Computed values

formula, space group, case, method, remark, result
Rh5Al, "P4/mmm, no. 123", "(101) facet, 10.6-Å-thick slab", r2SCAN+SOC, -, calculated electronic band gap 0.0 eV
LaNiO6At, "P312, no. 149", "neutral hydrogen interstitial, 27-site supercell", HSE06, -, calculated E_LUMO − E_HOMO 0.961 eV; net spin magnetisation per cell 1 μ_B
Ta5Si3, "Fmmm, no. 69", "nickel-on-silicon substitution (9-fold site), 1-in-12 replacement", HSE06, doubtful, substitution energy E_sub 0.6 eV
ordered Hf2.5Ti2.5Ge3, "Amm2, no. 38", "neutral hafnium-site vacancy (next to 5 Ge, 6 Hf and 4 Ti), 32-atom supercell, referenced to the pure elements", SevenNet-l3i5 (machine-learned potential), -, E_form 2.2 eV
Y2AgNi3Ge4, "C222, no. 21", "zinc-on-germanium substitution (site 2 of 3), 1-in-12 replacement", r2SCAN, doubtful: it includes the strain energy of another functional's geometry, substitution energy E_sub 0.3 eV
Ba2Sr2Pd2Au, "R3m, no. 160", -, MS-PBEl, doubtful: it includes the strain energy of another functional's geometry, enthalpy of mixing ΔH_mix from the R-3m end members Sr4Pd2Au and Ba4Pd2Au 23.32 meV per atom
Ca6Sn2O, Fm-3m, -, HSE06, -, calculated widest DOS gap near the Fermi level EF 0.670 eV; calculated E_LUMO − E_HOMO 0.670 eV
InBi, "P4/nmm, no. 129", "(101) facet, 6.9-Å-thick slab", HSE12+SOC, -, work function φ 4.1 eV